Si, nearest-neighbor Sb_{Si}–C_{i} pair, charge 0, spin 1/2, about Cs symmetry, nucleus: Si with 3 Si at 2.35 to 2.37 Å and 1 Sb at 2.66 Å, 5.86 Å from the atom with the most spin by PBEsol on HSE06 geometries (remark: the isotropic part lacks core polarization) => ²⁹Si Fermi contact term -76.0 MHz, A_dip(²⁹Si) (A∥ = A_iso + 2A_dip) -8.98 MHz
beta-Si3N4, Pt_{Si}, charge -3, spin 1/2, about C1 symmetry, nucleus: Si with 4 N at 1.70 to 1.76 Å, 2.84 Å from the atom with the most spin by DD-PBE0 on HSE06 geometries (remark: the isotropic part lacks core polarization) => ²⁹Si Fermi contact term 5.72 MHz, A_dip(²⁹Si) (A∥ = A_iso + 2A_dip) -0.55 MHz
4H-SiC, nearest-neighbor C_{i}–N_{i} pair, 4H polytype, charge 0, spin 1/2, about C1 symmetry, nucleus: Si with 4 C at 1.85 to 1.90 Å, 2.76 Å from the atom with the most spin by DD-PBE0 on HSE06 geometries (remark: this charge is never the stable one; the isotropic part lacks core polarization) => ²⁹Si Fermi contact term -114 MHz, A_dip(²⁹Si) (A∥ = A_iso + 2A_dip) -7.55 MHz
sinoite (Si2N2O), nearest-neighbor F_{O}–H_{i} pair, charge -1, spin 1/2, about Cs symmetry, nucleus: Si with 1 H at 1.76 Å, 3 N at 1.79 to 1.81 Å, 1 F at 1.90 Å and 1 Si at 2.47 Å, with the most spin, mean of 2 alike by PBEsol on HSE06 geometries (remark: this charge is never the stable one; the isotropic part lacks core polarization) => ²⁹Si Fermi contact term -281 MHz, A_dip(²⁹Si) (A∥ = A_iso + 2A_dip) -22.0 MHz
alpha-quartz SiO2 (P3_221, no. 154), nearest-neighbor V_{O}–V_{O} pair, charge -1, spin 1/2, about C2 symmetry, nucleus: Si with 3 O at 1.66 to 1.68 Å and 1 Si at 2.53 Å, 2.53 Å from the atom with the most spin, mean of 2 alike by HSE (remark: the isotropic part lacks core polarization) => ²⁹Si Fermi contact term -533 MHz, A_dip(²⁹Si) (A∥ = A_iso + 2A_dip) -19.2 MHz